La2PdHgSb2O2 (P-4m2) / HSE06 / density of states within about 0.2 eV of the Fermi level 0.205 states/eV per atom
Ta3Cr2Mo4 (P-3m1), +1.5% strain applied along the [1-100] axis / r2SCAN+SOC / density of states within about 0.2 eV of the Fermi level 0.562 states/eV per atom
Ag2Sn (Cmcm), on the lattice of Ag2Al / GGA-PBEsol / density of states within about 0.2 eV of the Fermi level 0.220 states/eV per atom / shear modulus (Hill average) 46.23 GPa / Young's modulus (Hill average) 129.2 GPa / Poisson's ratio (Hill average) 0.398 / longitudinal speed of sound in a polycrystal 4.855 km/s / transverse speed of sound in a polycrystal 2.002 km/s
Ni2Ag2Cu3Al3 (Cm), at 9 GPa / LDA / density of states within about 0.2 eV of the Fermi level 0.370 states/eV per atom
Li3BiSe4 (I4/mmm) / HSEsol / density of states within about 0.2 eV of the Fermi level 0.539 states/eV per atom
NiAs-type beryllium telluride (P63/mmc), P = 20 GPa / r²SCAN / density of states within about 0.2 eV of the Fermi level 0.145 states/eV per atom
ordered Ta0.625Nb0.375 (P4/mmm), +1.5% (001) biaxial strain / GGA-PBEsol / density of states within about 0.2 eV of the Fermi level 1.464 states/eV per atom / mean in-plane stress, positive in tension 4.060 GPa
Mn2MoN (R3m), +1% biaxial strain in the (11-20) plane / GGA-PBEsol / density of states within about 0.2 eV of the Fermi level 1.044 states/eV per atom / mean Fermi velocity 2.555 10⁵ m/s / spin polarisation near the Fermi level -10.60 % / largest spin moment on one atom 1.109 μB / energy relative to the unstrained cell 2.881 meV/atom / mean in-plane stress, positive in tension 4.321 GPa